First-principles data

Crystal & Theory & Average electronic part of the relative permittivity & Long-wavelength refractive index n∞ averaged over polarisation directions & Birefringence Δn (ne − no) & experiment \\
\hline
zinc-blende AlP & r²SCAN+D4 & 7.325 & 2.707 & 0.000 & electronic permittivity 7.54, refractive index 3 (zincblende, at 500 nm) \\